DFT results

HfZrO4 (hafnium zirconium oxide) (space group P21/c), interstitial Li (Li_i); r2SCAN (remark: may include the filling of a band); binding energy of a single interstitial Li atom -0.57 eV; voltage on addition of one Li atom -0.57 V
PdAs2O6 (space group P-31m), interstitial Li (Li_i); r2SCAN; binding energy of a single interstitial Li atom 1.77 eV; voltage on addition of one Li atom 1.77 V; partial atomic volume of a single added Li atom 11.3 Å^3; difference in total cell magnetic moment (with minus without one interstitial Li atom) 0.83 μ_B